Relaxed structures from a DFT study of these cases:
- an Al dangling bond (backed by three N) with added F near the interface of Si3N4 on the polar faces of Al0.25Ga0.75N
- an Al dangling bond (backed by three N) near the interface of Si3N4 on the polar faces of Al0.25Ga0.75N

They can include metastable forms and reference structures, such as a clean host or a free molecule. Learned potentials proposed many of the starting structures, and made any amorphous part.

A periodic cell (Al20FGa55H20N146Si50), relaxed in r2SCAN:
292
Lattice="11.4786 0 0 -0.4415 11.4701 0 -0.3003 -0.2072 23.7841" pbc="T T T"
H 7.268 10.325 0.02
N 10.189 1.214 0.502
N 0.04 6.635 0.534
N 9.17 4.424 0.678
N 6.991 1.985 0.793
N 3.835 2.719 0.835
N 0.748 3.526 0.844
N 6.081 5.029 0.762
N 2.121 8.9 0.838
N 10.558 9.687 0.819
N 4.301 11.085 0.776
N 8.298 7.375 0.907
N 5.237 8.043 0.908
N 1.631 0.421 0.96
N 3.095 5.805 0.955
N 7.464 10.426 1.006
Ga 8.742 2.507 1.242
Ga 10.136 7.859 1.316
Al 9.244 10.973 1.313
Ga 6.532 0.28 1.42
Ga 3.359 0.897 1.432
Al 0.401 1.685 1.361
Ga 5.685 3.192 1.393
Ga 10.948 4.878 1.394
Ga 7.827 5.577 1.437
Al 4.759 6.269 1.445
Ga 1.784 7.05 1.367
Al 0.834 10.189 1.409
Ga 2.574 4.094 1.454
Ga 6.983 8.634 1.531
Ga 3.897 9.334 1.487
N 9.223 10.931 3.236
N 0.353 1.75 3.28
N 8.786 2.511 3.258
N 10.96 4.839 3.313
N 10.098 7.835 3.285
N 0.856 10.069 3.324
N 6.522 0.2 3.372
N 3.486 0.948 3.386
N 5.656 3.315 3.358
N 2.57 4.047 3.407
N 7.819 5.541 3.365
N 4.82 6.321 3.371
N 1.73 7.105 3.372
N 6.943 8.606 3.445
N 3.891 9.313 3.418
Ga 1.679 0.438 3.914
Ga 10.092 1.235 3.942
Ga 6.992 2.007 3.925
Ga 9.197 4.281 3.947
Al 3.037 5.82 3.916
Ga 10.542 9.639 3.924
Ga 3.898 2.746 3.986
Ga 0.799 3.512 3.966
Al 6.083 5.049 3.969
Ga -0.039 6.602 3.986
Ga 8.328 7.336 3.967
Al 5.211 8.07 4.005
Al 2.132 8.847 3.991
Ga 7.45 10.426 3.962
Ga 4.339 11.135 4.028
N 2.993 5.824 5.849
N 1.687 0.443 5.898
N 10.092 1.211 5.902
N 6.981 1.942 5.902
N 3.889 2.733 5.935
N 0.769 3.524 5.929
N 9.248 4.284 5.904
N 6.102 5.026 5.857
N -0.037 6.539 5.943
N 8.331 7.344 5.908
N 5.186 8.112 5.888
N 2.158 8.835 5.898
N 10.532 9.633 5.882
N 7.416 10.438 5.919
N 4.362 11.112 5.985
Al 6.541 0.195 6.525
Ga 8.753 2.483 6.509
Ga 5.664 3.243 6.53
Ga 2.563 4.033 6.522
Al 10.977 4.783 6.522
Ga 7.868 5.542 6.491
Ga 4.769 6.302 6.511
Al 1.716 7.075 6.487
Ga 10.108 7.855 6.528
Ga 6.971 8.624 6.496
Al 3.888 9.347 6.518
Ga 0.827 10.126 6.547
Ga 9.204 10.895 6.536
Ga 3.448 0.945 6.562
Ga 0.38 1.717 6.562
N 6.529 0.189 8.432
N 10.989 4.76 8.426
N 7.822 5.528 8.429
N 1.722 7.065 8.38
N 6.939 8.596 8.443
N 3.917 9.301 8.409
N 3.415 0.973 8.533
N 8.748 2.478 8.457
N 5.623 3.26 8.492
N 2.599 3.976 8.494
N 4.821 6.287 8.474
N 10.102 7.883 8.473
N 0.843 10.164 8.528
N 9.203 10.885 8.492
N 0.411 1.668 8.556
Ga 9.19 4.289 9.026
Al 6.103 5.007 9.05
Ga -0.043 6.576 9.024
Ga 8.309 7.333 9.012
Al 5.216 8.061 9.024
Ga 10.065 1.203 9.1
Ga 6.968 1.97 9.088
Al 3.894 2.729 9.104
Ga 0.834 3.489 9.134
Ga 3.018 5.785 9.088
Ga 2.152 8.825 9.108
Ga 7.416 10.377 9.076
Ga 4.305 11.102 9.062
Al 1.721 0.416 9.176
Ga 10.553 9.665 9.188
N 6.13 4.972 10.945
N 8.339 7.348 10.921
N 5.203 8.051 10.91
N 3.897 2.732 11.004
N 9.189 4.285 10.951
N 2.961 5.793 11.037
N -0.021 6.6 10.95
N 7.414 10.372 11.036
N 4.251 11.01 11.004
N 1.68 0.417 11.134
N 10.049 1.256 11.059
N 7.027 1.947 11.059
N 2.177 8.758 11.071
N 0.798 3.436 11.19
N 10.552 9.724 11.206
Ga 10.949 4.839 11.532
Ga 6.455 0.13 11.591
Al 0.328 1.642 11.551
Al 8.763 2.555 11.571
Ga 5.667 3.204 11.638
Ga 7.858 5.593 11.595
Ga 4.782 6.24 11.558
Ga 10.092 7.868 11.595
Ga 6.973 8.557 11.562
Al 3.923 9.227 11.614
Ga 3.493 0.936 11.721
Al 1.67 7.023 11.673
Ga 2.61 4.018 11.79
Ga 9.101 10.972 11.765
Ga 0.941 10.044 11.885
H 3.811 1.122 13.289
F 0.011 1.247 13.337
N 6.079 -0.031 13.417
N 8.919 2.926 13.373
N 6.978 8.24 13.444
N 10.805 5.17 13.485
N 8.105 5.749 13.507
N 4.998 6.075 13.453
N 1.408 7.067 13.541
N 10.001 7.798 13.486
N 4.064 8.64 13.554
N 5.571 3.13 13.717
N 2.925 4.224 13.67
N 8.991 -0.048 13.779
N 1.58 9.718 13.783
H 6.541 3.384 13.936
H 0.071 4.601 13.858
Si 9.145 4.526 13.962
Si 8.405 7.404 14.018
H 4.25 9.573 13.958
H 0.34 3.063 14.102
Si -0.205 6.838 14.123
Si 5.492 7.582 14.055
Si 4.545 4.628 14.219
Si 2.391 8.267 14.31
H 9.305 10.961 14.346
Si 5.583 1.313 14.439
Si 8.793 1.692 14.548
Si 6.937 11.15 14.483
N 1.852 0.756 15.055
Si 0.163 1.122 15.139
N 7.236 1.363 15.128
N 0.59 3.123 15.085
Si 1.031 10.56 15.097
Si 2.222 3.819 15.161
N 10.815 10.886 15.391
N 9.189 4.29 15.634
N 10.108 1.777 15.655
N 3.455 2.723 15.721
N 8.478 7.877 15.705
N 4.704 0.439 15.79
N 5.679 7.648 15.764
N 6.59 10.16 15.796
N 4.699 4.854 15.943
N -0.376 6.794 15.858
N 2.779 8.044 16.012
Si 3.105 1.148 16.141
Si 10.538 3.363 16.107
H 9.081 5.116 16.213
N 1.921 5.189 16.236
Si 7.038 8.578 16.306
Si 9.852 7.682 16.741
N 1.306 10.132 16.742
Si 4.35 7.933 16.756
Si 5.289 10.85 16.803
H 6.452 2.075 16.935
Si 4.573 3.371 16.867
Si 0.477 5.733 16.997
Si 3.42 5.393 17.053
Si -0.376 10.534 17.111
N 4.233 9.572 17.385
N 11.066 4.169 17.483
Si 2.48 9.208 17.457
N 5.723 2.379 17.586
N 2.5 1.372 17.729
H 6.844 6.064 17.68
N 10.336 9.092 17.665
N 9.434 6.49 17.911
N 4.03 6.701 17.949
N 6.845 0.115 18.042
H 1.67 0.808 18.006
N 7.083 8.77 18.014
N 3.496 4.012 18.061
N 0.017 0.316 18.191
N 0.623 6.76 18.407
Si 7.969 6.034 18.632
Si 2.662 2.714 18.771
Si 7.378 10.367 18.752
Si 10.064 3.882 18.94
Si 5.91 1.289 19.018
N 9.637 2.217 19.061
H 8.639 2.198 19.243
N 8.375 4.472 19.206
Si 10.59 6.543 19.209
N 2.09 8.869 19.187
Si 10.375 0.682 19.358
Si 10.178 9.378 19.417
N 8.953 10.683 19.406
Si 6.502 8.129 19.575
Si 4.267 6.284 19.671
N 4.99 -0.067 19.823
N 1.324 3.027 19.847
Si 1.608 7.279 19.783
N 3.865 2.279 19.911
N 10.954 5.007 19.918
N 5.426 4.915 20.013
N 2.565 5.867 20.127
N 7.52 6.88 20.094
N 9.916 7.833 20.098
N 4.893 7.918 20.123
N 6.435 2.506 20.225
N 6.628 9.753 20.183
Si 7.103 4.108 20.289
N 2.153 0.331 20.394
Si 1.71 10.082 20.449
Si 1.141 4.66 20.471
N -0.012 9.858 20.545
Si 3.781 0.742 20.648
Si 4.906 3.369 20.594
Si 4.789 9.739 20.667
Si 1.123 1.585 20.931
N 10.99 0.918 21.097
H -0.38 10.667 21.06
Si 8.735 7.425 21.285
N 0.702 7.368 21.396
H 0.181 8.253 21.354
N 3.147 9.878 21.537
Si 7.275 10.107 21.769
N 8.362 0.303 22.04
N 7.344 4.36 22.035
N 4.502 3.65 22.249
N 0.781 4.835 22.185
N 9.56 6.059 22.193
N 8.228 8.765 22.177
N 4.089 0.956 22.329
N 5.542 10.15 22.276
H 7.556 0.836 22.384
Si 9.81 1.267 22.407
N 1.675 2.305 22.411
N 10.103 3.058 22.394
H 5.441 6.151 22.396
Si -0.155 6.252 22.482
Si 8.959 4.435 22.681
Si 5.753 4.762 22.787
Si 4.056 10.834 22.806
Si 3.422 2.418 22.896
Si 0.371 3.359 22.899
H 1.895 8.676 23.6
H 10.204 9.459 23.578
H 7.944 7.326 23.678
H 4.967 7.895 23.67

A periodic cell (Al20FGa55H20N146Si50), relaxed in r2SCAN:
292
Lattice="11.4786 0 0 -0.4415 11.4701 0 -0.3003 -0.2072 23.7841" pbc="T T T"
H 7.265 10.315 0.017
N 10.196 1.202 0.475
N 0.042 6.632 0.54
N 9.173 4.41 0.681
N 6.988 1.981 0.78
N 3.832 2.716 0.835
N 0.749 3.523 0.839
N 6.09 5.027 0.769
N 2.124 8.897 0.835
N 10.56 9.68 0.815
N 4.302 11.079 0.775
N 1.634 0.416 0.94
N 3.101 5.805 0.941
N 8.302 7.37 0.917
N 5.242 8.041 0.906
N 7.465 10.422 1.001
Ga 8.738 2.5 1.242
Ga 10.139 7.856 1.328
Al 9.247 10.967 1.308
Ga 6.535 0.278 1.421
Ga 3.357 0.894 1.434
Al 0.404 1.679 1.352
Ga 5.687 3.189 1.397
Ga 10.95 4.873 1.399
Ga 7.834 5.572 1.446
Al 4.762 6.268 1.449
Ga 1.791 7.048 1.372
Al 0.838 10.187 1.407
Ga 2.578 4.098 1.456
Ga 6.985 8.631 1.539
Ga 3.9 9.329 1.49
N 8.787 2.513 3.249
N 9.224 10.934 3.226
N 0.355 1.752 3.267
N 10.962 4.843 3.31
N 10.1 7.838 3.288
N 0.858 10.072 3.318
N 6.524 0.203 3.367
N 3.488 0.951 3.38
N 5.659 3.318 3.354
N 2.573 4.053 3.402
N 7.822 5.544 3.368
N 4.821 6.325 3.37
N 1.733 7.108 3.369
N 6.945 8.609 3.446
N 3.894 9.316 3.415
Ga 1.681 0.441 3.915
Ga 10.094 1.238 3.937
Ga 6.993 2.01 3.929
Al 3.039 5.825 3.925
Ga 10.543 9.645 3.924
Ga 3.899 2.751 3.985
Ga 0.802 3.515 3.963
Ga 9.199 4.284 3.95
Al 6.084 5.053 3.973
Ga -0.036 6.605 3.99
Ga 8.329 7.339 3.975
Al 5.213 8.074 4.011
Al 2.134 8.851 3.992
Ga 7.452 10.43 3.964
Ga 4.341 11.139 4.029
N 2.995 5.836 5.85
N 1.689 0.453 5.888
N 10.091 1.221 5.889
N 6.981 1.952 5.898
N 3.891 2.746 5.927
N 0.771 3.538 5.917
N 9.249 4.295 5.899
N 6.102 5.037 5.857
N -0.034 6.55 5.941
N 8.332 7.354 5.91
N 5.188 8.122 5.891
N 2.161 8.843 5.893
N 10.53 9.643 5.875
N 7.417 10.448 5.916
N 4.366 11.121 5.98
Al 6.543 0.206 6.528
Ga 8.755 2.494 6.508
Ga 5.664 3.253 6.533
Ga 2.564 4.044 6.525
Al 10.98 4.794 6.524
Ga 7.869 5.551 6.497
Ga 4.77 6.312 6.519
Al 1.717 7.087 6.492
Ga 10.11 7.865 6.531
Ga 6.973 8.636 6.504
Al 3.889 9.358 6.521
Ga 0.826 10.135 6.541
Ga 9.205 10.908 6.536
Ga 3.451 0.958 6.556
Ga 0.379 1.732 6.551
N 6.532 0.207 8.431
N 8.748 2.497 8.447
N 10.991 4.777 8.421
N 7.822 5.545 8.432
N 1.722 7.083 8.381
N 6.94 8.616 8.448
N 3.918 9.319 8.411
N 3.421 0.993 8.516
N 0.409 1.69 8.521
N 5.624 3.277 8.491
N 2.602 3.995 8.487
N 4.822 6.305 8.477
N 10.103 7.898 8.472
N 0.84 10.176 8.511
N 9.204 10.903 8.487
Ga 9.195 4.304 9.031
Ga -0.042 6.589 9.032
Ga 8.311 7.35 9.016
Al 5.217 8.08 9.031
Al 1.716 0.44 9.142
Ga 10.073 1.227 9.094
Ga 6.973 1.99 9.09
Al 3.893 2.748 9.104
Ga 0.836 3.501 9.142
Al 6.103 5.024 9.054
Ga 3.015 5.802 9.096
Ga 2.149 8.845 9.108
Ga 7.421 10.399 9.085
Ga 4.306 11.125 9.061
Ga 10.552 9.681 9.184
N 6.123 4.993 10.948
N 8.34 7.372 10.924
N 5.205 8.076 10.918
N 10.049 1.29 11.033
N 3.896 2.753 11.004
N 9.19 4.305 10.951
N 2.957 5.823 11.043
N -0.018 6.621 10.953
N 7.421 10.404 11.047
N 4.258 11.039 11.003
N 1.684 0.436 11.051
N 7.029 1.973 11.061
N 2.173 8.795 11.078
N 0.809 3.453 11.157
N 10.546 9.743 11.202
Ga 10.966 4.843 11.547
Ga 6.456 0.163 11.591
Al 0.335 1.657 11.6
Al 8.776 2.574 11.577
Ga 5.661 3.221 11.631
Ga 7.858 5.611 11.588
Ga 4.776 6.261 11.563
Ga 10.097 7.884 11.605
Ga 6.98 8.587 11.564
Al 3.922 9.258 11.602
Ga 3.46 0.954 11.691
Al 1.667 7.057 11.68
Ga 2.595 4.04 11.809
Ga 0.927 10.111 11.84
Ga 9.124 11.023 11.755
F 0.157 1.094 13.207
H 3.604 1.086 13.274
N 6.079 0.026 13.428
N 8.929 2.942 13.381
N 10.805 5.171 13.46
N 8.073 5.766 13.501
N 5.002 6.109 13.461
N 10.001 7.8 13.498
N 6.981 8.281 13.453
N 1.399 7.147 13.552
N 4.052 8.696 13.556
N 5.567 3.138 13.732
N 2.946 4.277 13.675
N 9.005 0.001 13.797
N 1.556 9.83 13.806
H 6.54 3.4 13.937
H -0.036 4.443 13.903
Si 9.155 4.562 13.938
H 4.258 9.631 13.948
Si 8.4 7.409 14.008
Si 5.489 7.618 14.044
Si -0.208 6.806 14.118
Si 4.539 4.658 14.224
Si 2.38 8.343 14.313
H 9.306 10.976 14.332
H 1.419 1.433 14.547
Si 5.63 1.364 14.464
Si 6.95 11.186 14.483
Si 8.833 1.735 14.572
N 0.536 3.393 15
Si 2.098 3.907 15.119
Si 0.871 10.581 15.095
N 7.258 1.387 15.158
N 1.551 0.831 15.362
N 9.215 4.315 15.599
N 10.677 10.671 15.562
N 3.354 2.74 15.715
N 8.473 7.866 15.715
N 4.68 0.465 15.787
N 10.028 1.842 15.824
N 5.684 7.666 15.757
N 6.597 10.181 15.792
N -0.376 6.79 15.872
Si 10.67 3.466 15.989
N 4.723 4.839 15.953
N 2.799 8.093 16.015
Si -0.196 0.826 16.191
Si 3.099 1.182 16.197
H 9.049 5.101 16.21
N 1.974 5.292 16.256
Si 7.041 8.59 16.296
Si 9.82 7.587 16.747
N 1.329 10.137 16.747
Si 4.537 3.355 16.838
Si 4.371 7.939 16.756
Si 5.294 10.865 16.793
H 6.429 2.08 16.933
Si 0.502 5.73 17.004
Si 3.453 5.402 17.058
Si -0.334 10.221 17.181
Si 2.523 9.203 17.445
N 4.259 9.588 17.399
N 11.054 4.21 17.479
N 5.694 2.371 17.585
H 6.807 6.061 17.695
N 2.597 1.347 17.808
N 10.342 8.923 17.797
N -0.143 0.334 17.884
N 9.395 6.454 17.947
N 6.868 0.131 18.04
N 4.067 6.712 17.955
N 7.089 8.776 18.011
N 3.496 4.01 18.059
H 2.11 0.591 18.26
H 8.795 2.129 18.418
N 0.604 6.743 18.445
Si 7.927 6.002 18.647
Si 7.381 10.364 18.742
Si 2.669 2.748 18.8
Si 10.057 3.89 18.904
Si 5.927 1.288 19.014
N 9.627 2.206 19
N 8.349 4.437 19.193
Si 10.567 6.511 19.227
N 2.095 8.868 19.172
Si 10.351 0.697 19.308
N 8.988 10.671 19.364
Si 10.121 9.297 19.501
Si 6.503 8.133 19.575
Si 4.275 6.289 19.678
N 4.982 -0.05 19.81
N 1.293 3.035 19.825
Si 1.603 7.275 19.782
N 10.919 4.98 19.943
N 3.802 2.315 19.992
N 5.424 4.914 20.023
N 2.567 5.872 20.129
N 7.499 6.87 20.105
N 4.895 7.936 20.128
N 6.396 2.488 20.235
N 9.903 7.775 20.175
N 6.644 9.762 20.177
Si 7.11 4.055 20.294
N 2.143 0.327 20.366
Si 1.72 10.071 20.437
Si 1.117 4.663 20.469
N -0.023 9.896 20.458
Si 4.892 3.382 20.614
Si 3.777 0.752 20.655
Si 4.786 9.745 20.657
Si 1.129 1.606 20.913
N 10.988 0.943 21.008
H -0.386 10.703 20.982
Si 8.697 7.381 21.325
N 0.709 7.376 21.416
H 0.165 8.238 21.377
N 3.14 9.884 21.526
Si 7.263 10.101 21.776
N 8.367 0.292 22.012
N 7.349 4.329 22.036
N 0.777 4.835 22.186
N 9.547 6.038 22.221
N 8.211 8.756 22.179
H 7.559 0.84 22.333
N 4.072 0.947 22.334
N 4.508 3.654 22.272
N 5.532 10.156 22.262
Si 9.804 1.265 22.383
N 1.668 2.302 22.398
N 10.108 3.043 22.381
H 5.473 6.148 22.399
Si -0.16 6.249 22.501
Si 8.957 4.412 22.69
Si 5.766 4.757 22.799
Si 4.05 10.832 22.811
Si 3.424 2.419 22.899
Si 0.371 3.357 22.899
H 1.898 8.667 23.597
H 10.204 9.448 23.575
H 7.945 7.317 23.689
H 4.971 7.889 23.669

A periodic cell (Al20FGa55H21N146Si50, charge -1), relaxed in r2SCAN:
293
Lattice="11.4786 0 0 -0.4415 11.4701 0 -0.3003 -0.2072 23.7841" pbc="T T T"
H 7.261 10.328 0.009
N 10.197 1.2 0.458
N 0.042 6.635 0.52
N 9.174 4.408 0.666
N 6.995 1.98 0.769
N 3.838 2.712 0.824
N 0.753 3.518 0.823
N 6.098 5.023 0.755
N 2.128 8.9 0.819
N 10.564 9.691 0.794
N 4.307 11.08 0.772
N 1.643 0.41 0.91
N 3.11 5.806 0.908
N 8.293 7.369 0.893
N 5.243 8.05 0.886
N 7.467 10.426 0.992
Ga 8.742 2.503 1.247
Al 0.411 1.668 1.335
Ga 10.129 7.869 1.298
Al 9.249 10.97 1.304
Ga 6.538 0.282 1.426
Ga 3.358 0.892 1.433
Ga 5.693 3.188 1.396
Ga 2.587 4.101 1.44
Ga 10.953 4.871 1.386
Ga 7.841 5.572 1.444
Al 4.771 6.273 1.425
Ga 1.798 7.049 1.355
Al 0.843 10.186 1.401
Ga 6.984 8.634 1.531
Ga 3.899 9.329 1.492
N 0.357 1.731 3.236
N 8.795 2.524 3.248
N 10.082 7.865 3.242
N 9.222 10.943 3.217
N 5.669 3.322 3.347
N 10.972 4.847 3.284
N 4.849 6.334 3.332
N 1.74 7.108 3.333
N 0.863 10.069 3.309
N 6.526 0.212 3.368
N 3.49 0.952 3.373
N 2.585 4.053 3.375
N 7.838 5.548 3.361
N 6.945 8.62 3.435
N 3.894 9.318 3.413
Ga 1.684 0.436 3.921
Ga 10.1 1.244 3.935
Ga 7.004 2.019 3.937
Ga 0.807 3.499 3.935
Al 3.064 5.832 3.897
Ga -0.049 6.633 3.946
Ga 10.544 9.654 3.919
Ga 3.905 2.754 3.981
Ga 9.225 4.296 3.965
Al 6.098 5.06 3.967
Ga 8.332 7.35 3.968
Al 5.217 8.078 4.006
Al 2.132 8.838 4.002
Ga 7.455 10.437 3.965
Ga 4.341 11.141 4.034
N 0.772 3.453 5.846
N 3.09 5.853 5.774
N -0.124 6.653 5.84
N 1.703 0.433 5.889
N 10.086 1.225 5.885
N 7 1.961 5.903
N 3.919 2.731 5.919
N 9.29 4.312 5.91
N 6.135 5.039 5.851
N 8.309 7.374 5.903
N 5.196 8.141 5.884
N 2.159 8.822 5.901
N 10.525 9.681 5.87
N 7.418 10.46 5.916
N 4.37 11.122 5.983
Al 6.547 0.217 6.528
Ga 0.386 1.715 6.538
Ga 8.779 2.52 6.514
Ga 5.679 3.262 6.533
Ga 2.582 4.042 6.505
Al 11.069 4.835 6.548
Ga 7.9 5.558 6.497
Ga 4.796 6.322 6.499
Al 1.694 7.019 6.519
Ga 10.086 7.903 6.507
Ga 6.966 8.651 6.503
Al 3.881 9.353 6.524
Ga 0.837 10.12 6.548
Ga 9.204 10.928 6.539
Ga 3.456 0.958 6.563
F 1.233 5.36 7.194
N 6.54 0.218 8.434
N 7.807 5.562 8.436
N 3.933 9.347 8.418
N 3.431 0.996 8.532
N 0.417 1.708 8.524
N 8.748 2.497 8.46
N 5.642 3.281 8.497
N 2.661 3.965 8.529
N 10.895 4.777 8.497
N 4.822 6.323 8.471
N 1.742 7.206 8.46
N 10.098 7.923 8.465
N 6.942 8.63 8.451
N 0.842 10.22 8.529
N 9.21 10.923 8.495
Al 6.093 5.04 9.046
Ga -0.04 6.614 9.036
Ga 8.314 7.362 9.011
Al 5.216 8.094 9.027
Ga 10.091 1.247 9.106
Ga 6.984 1.995 9.091
Al 3.92 2.741 9.125
Ga 0.841 3.534 9.126
Ga 9.152 4.307 9.059
Ga 3.005 5.823 9.085
Ga 2.163 8.914 9.146
Ga 7.429 10.41 9.079
Ga 4.318 11.137 9.063
Al 1.717 0.473 9.168
Ga 10.56 9.699 9.18
N 6.119 5.008 10.947
N 8.339 7.385 10.927
N 5.206 8.093 10.921
N 3.914 2.758 11.028
N 9.165 4.314 10.987
N 2.959 5.849 11.047
N -0.027 6.655 10.966
N 7.432 10.413 11.046
N 4.267 11.055 11.011
N 1.694 0.469 11.11
N 10.069 1.303 11.058
N 7.039 1.979 11.071
N 0.813 3.502 11.145
N 2.183 8.833 11.115
N 10.559 9.763 11.213
Ga 10.953 4.873 11.512
Ga 6.469 0.168 11.588
Al 8.781 2.578 11.592
Ga 5.677 3.235 11.637
Ga 7.846 5.628 11.591
Ga 4.773 6.278 11.554
Ga 10.093 7.91 11.603
Ga 6.98 8.6 11.561
Al 3.932 9.278 11.619
Ga 3.487 0.971 11.718
Al 0.35 1.719 11.659
Al 1.666 7.085 11.672
Ga 9.133 11.031 11.746
Ga 2.601 4.063 11.775
Ga 0.94 10.132 11.876
H 0.218 1.509 13.237
H 3.789 1.136 13.313
N 6.09 -0.009 13.419
N 8.935 2.943 13.4
N 10.784 5.206 13.453
N 8.065 5.776 13.51
N 5.002 6.113 13.456
N 9.986 7.824 13.5
N 6.975 8.287 13.454
N 1.39 7.155 13.553
N 4.056 8.696 13.569
N 5.574 3.147 13.731
N 2.95 4.274 13.658
N 9.013 0 13.81
N 1.573 9.837 13.829
H -0.022 4.539 13.861
Si 9.141 4.569 13.934
H 6.545 3.389 13.961
Si 8.39 7.42 14.008
Si 5.486 7.62 14.044
H 4.261 9.629 13.964
Si -0.219 6.844 14.112
Si 4.552 4.657 14.208
H 0.435 2.651 14.288
Si 2.378 8.346 14.318
Si 5.573 1.331 14.426
H 9.313 10.972 14.354
Si 6.948 11.183 14.486
Si 8.823 1.719 14.573
N 0.545 3.386 15.002
N 7.239 1.382 15.141
Si 2.167 3.896 15.115
Si 0.889 10.605 15.118
N 1.515 0.808 15.381
N 10.664 10.648 15.541
N 9.197 4.325 15.605
N 3.362 2.735 15.708
N 8.461 7.862 15.717
N 4.644 0.454 15.77
N 10.082 1.836 15.778
N 5.684 7.652 15.758
N 6.581 10.175 15.79
N 4.705 4.834 15.943
N -0.387 6.795 15.868
Si 10.609 3.458 16.023
N 2.8 8.047 16.012
Si -0.111 0.81 16.139
Si 3.015 1.174 16.144
H 9.048 5.122 16.208
N 1.945 5.251 16.245
Si 7.03 8.588 16.295
Si 9.803 7.588 16.748
Si 4.366 7.927 16.749
Si 4.534 3.343 16.833
N 1.281 10.028 16.76
Si 5.261 10.862 16.776
H 6.412 2.057 16.91
Si 0.495 5.752 17.001
Si 3.439 5.392 17.05
Si -0.37 10.202 17.159
N 4.241 9.573 17.39
N 11.07 4.208 17.465
Si 2.505 9.164 17.454
N 5.692 2.362 17.573
H 6.809 6.047 17.686
N 2.59 1.348 17.792
N 10.297 8.917 17.797
N -0.151 0.318 17.867
N 9.396 6.436 17.94
N 6.852 0.12 18.029
N 4.05 6.699 17.951
N 7.081 8.766 18.009
N 3.49 4.002 18.051
H 2.031 0.613 18.198
N 0.604 6.745 18.439
H 8.748 2.136 18.489
Si 7.925 5.992 18.643
Si 7.368 10.359 18.734
Si 2.665 2.732 18.789
Si 10.058 3.885 18.902
Si 5.915 1.277 19.003
N 9.636 2.205 18.98
N 8.35 4.427 19.187
Si 10.566 6.511 19.223
N 2.104 8.846 19.191
Si 10.356 0.685 19.28
N 8.973 10.67 19.363
Si 10.107 9.295 19.499
Si 6.498 8.124 19.572
Si 4.271 6.275 19.672
N 4.974 -0.061 19.804
N 1.288 3.025 19.814
Si 1.603 7.264 19.792
N 10.925 4.976 19.927
N 3.802 2.305 19.98
N 5.423 4.902 20.008
N 2.562 5.856 20.125
N 7.496 6.86 20.097
N 4.891 7.922 20.124
N 6.395 2.477 20.221
N 9.899 7.769 20.169
N 6.634 9.754 20.171
Si 7.108 4.044 20.287
N 2.139 0.316 20.361
Si 1.715 10.061 20.436
Si 1.12 4.65 20.463
N -0.031 9.887 20.455
Si 3.771 0.742 20.647
Si 4.891 3.372 20.605
Si 4.778 9.738 20.655
Si 1.124 1.595 20.904
N 10.984 0.933 20.995
H -0.389 10.704 20.967
Si 8.693 7.371 21.319
N 0.705 7.366 21.408
H 0.165 8.231 21.369
N 3.136 9.877 21.528
Si 7.258 10.095 21.769
N 8.362 0.285 22.007
N 7.348 4.319 22.023
N 0.772 4.827 22.173
N 9.545 6.027 22.204
N 8.206 8.748 22.164
N 4.073 0.941 22.323
N 4.509 3.647 22.26
N 5.528 10.149 22.256
H 7.562 0.823 22.362
Si 9.803 1.257 22.375
N 1.67 2.298 22.384
N 10.107 3.036 22.364
H 5.476 6.136 22.383
Si -0.164 6.241 22.497
Si 8.957 4.402 22.681
Si 5.768 4.747 22.792
Si 4.049 10.829 22.811
Si 3.425 2.412 22.892
Si 0.37 3.349 22.889
H 1.909 8.681 23.582
H 10.221 9.476 23.554
H 7.919 7.31 23.667
H 4.97 7.914 23.65
